First-principles data

Measurements on K2NaGaP2 (Ibam) find a density of 2.521 g/cm³ (orthorhombic, X-ray density). Calculations on K2NaGaP2 (Ibam) with rev-vdW-DF2 yield a D_calc of 2.56 g/cc and an energy above the convex hull of competing phases of -53 meV per atom.
With r²SCAN+U, we obtain for MoSi₂O₅(AsO₄) (P2₁/c) a D_calc of 3.65 g/cc.
With r2SCAN, we obtain for Sr₂CoReO₆ (P2₁/c) a D_calc of 7.05 g/cc, an energy above the convex hull of competing phases of -17 meV per atom and a cohesive energy of the solid of 5.63 eV per atom.
Calculations on Gd2Be2O4Te (C222) with PBE yield a D_calc of 6.82 g/cc, an energy above the convex hull of competing phases of 234 meV per atom and a cohesive energy of the solid of 5.91 eV per atom.
In the lab, AgI (phase not stated) shows a cohesive energy of 108.3 kcal/mol. In the lab, AgI (β) shows a density of 5.67 g/cm³ (β form or βγ mixture at ordinary temperature). With r²SCAN+rVV10, we obtain for AgI (P-3m1) a D_calc of 6.11 g/cc and a cohesive energy of the solid of 2.58 eV per atom.
With PBE, we obtain for cesium tetrafluorobromate (I4/mcm) a D_calc of 3.33 g/cc, an energy above the convex hull of competing phases of -92 meV per atom and a cohesive energy of the solid of 2.81 eV per atom.
With r²SCAN+rVV10, we obtain for (ClO2F)(ClF3) (P1) a D_calc of 2.37 g/cc, an energy above the convex hull of competing phases of 15 meV per atom and a cohesive energy of the solid of 1.99 eV per atom.
Calculations on Sr₂CaBr₆ (Pnnm) with r²SCAN+rVV10 yield a D_calc of 3.62 g/cc and a cohesive energy of the solid of 4.00 eV per atom.
With r2SCAN, we obtain for Na₂CrMoS₄ (P2/m) a D_calc of 3.65 g/cc and a cohesive energy of the solid of 4.02 eV per atom.
With r²SCAN+rVV10, we obtain for BiMgO2I (P4mm) a D_calc of 6.29 g/cc, an energy above the convex hull of competing phases of 106 meV per atom and a cohesive energy of the solid of 4.07 eV per atom.
Experiment gives ZnSb2O6 (tetragonal, C4 type, P42/mnm) a density of 6.75 g/cm³. With r²SCAN+rVV10, we obtain for zinc antimonate (P3̄1m) a D_calc of 6.50 g/cc, an energy above the convex hull of competing phases of 82 meV per atom and a cohesive energy of the solid of 4.30 eV per atom.
Calculations on MnCu4In (P63mc) with r2SCAN yield a D_calc of 8.55 g/cc, an energy above the convex hull of competing phases of -15 meV per atom, a cohesive energy of the solid of 3.60 eV per atom and a density of states at the Fermi level of 0.27 per eV per atom.
Calculations on LiAlP₂ (C222₁) with r²SCANh yield a D_calc of 2.24 g/cc.
With PBE, we obtain for Be₄AlPS₄ (Imm2) a D_calc of 2.34 g/cc, an energy above the convex hull of competing phases of 59 meV per atom and a cohesive energy of the solid of 4.33 eV per atom.
Calculations on LaFe₄Co₈ (I4/mmm) with r2SCAN yield a D_calc of 8.27 g/cc, an energy above the convex hull of competing phases of 112 meV per atom, a cohesive energy of the solid of 4.68 eV per atom and a density of states at the Fermi level of 0.88 per eV per atom.
Calculations on YSbO₄ (P2/c) with LDA yield a D_calc of 6.31 g/cc.